Calculated properties

an O vacancy in the near-interface region of SiO2 on polar-face GaN (1.4 Å into the amorphous SiO2 from interface 2, the N face, (000-1), of GaN against SiO2, at a site bonded to 2 Si) was studied in HSE06 (remark: one site in one model; includes a wider rearrangement of the stack; not converged with the cell's size; this method missed its lab check), where its energy of the +2/0 transition level relative to the valence-band edge of GaN equals 2.50 eV, its E_c − E(+2/0), GaN equals 0.71 eV, its (+2/0) charge transition level above the VBM of amorphous SiO2 equals 3.54 eV and its (+2/0) charge transition level below the CBM of amorphous SiO2 equals 3.93 eV.

Within TASK, a near-interface H_i at the GaN(0001)/Al2O3 interface (0.6 Å into the amorphous Al2O3 from interface 1, the Ga face, (0001), of GaN against Al2O3, bonded to 1 O at charge +1, bonded to 1 Al at charge -1) (remark: one site in one model; a metastable level in HSE06; its depth differs with its charge; the same calculation in HSE06 missed its lab check) is found to have an energy of the 0/-1 transition level relative to the valence-band edge of GaN of 0.40 eV.

Within r2SCAN, interstitial H near the pseudomorphic Al0.25Ga0.75N/GaN(0001) interface (2.7 Å into the GaN from interface 1, the Ga face, (0001), of GaN against Al0.25Ga0.75N, bonded to 1 Ga + 1 N at charge +1, bonded to 3 Ga at charge -1) (remark: one site in one model; a metastable level in HSE06; the same calculation in HSE06 missed its lab check) is found to have an energy of the 0/-1 transition level relative to the valence-band edge of GaN of 1.49 eV.

Within r2SCAN, an N vacancy in the near-interface region of Si3N4 on polar-face GaN (3.3 Å into the GaN from interface 2, the N face, (000-1), of GaN against Si3N4, at a site bonded to 4 Ga) (remark: one site in one model; one charge is only metastable; the same calculation in HSE06 missed its lab check) is found to have an energy of the 0/-1 transition level relative to the valence-band edge of GaN of 2.40 eV.